Computed values

Compound & Symmetry & System & Functional & Result & observed \\
\hline
cubic PbTiO3 & Pm-3m & - & GGA-PBEsol & nearest-neighbor distance averaged over all atoms 2.121 Å; lattice constant a 3.917 Å; mean Ti-site bond distance (CN = 6) 1.959 Å & a = 3.97 Å (cubic) \\
intermetallic MnCoPtNi & Pmmm & +4.5% biaxial (001) strain at constant perpendicular cell length & GGA-PBE & nearest-neighbor distance averaged over all atoms 2.679 Å; shortest Ni–X distance (X in the first shell) 2.679 Å; maximum first-shell bond length around nickel 2.725 Å & - \\